Zr$_{4}$V$_{3}$CrGe$_{4}$ (No. 12), at 10 GPa / DFT-PBEsol (remark: without LO-TO splitting) / highest zone-center phonon frequency: 342 cm-1
CoAl$_{4}$ (No. 166) / HISS (remark: doubtful: the run may have ended in a false, metastable or unconverged electronic or spin state) / net magnetic moment: 0.29 μB/atom
MgGaBi (No. 216) / DFT (LDA) / formation energy: -0.04 eV/atom
LiZrSe2 (P-3m1) / DFT-HSE06 / density of states within about 0.2 eV of the Fermi level: 0.342 states/eV per atom / mean Fermi velocity: 6.126 10⁵ m/s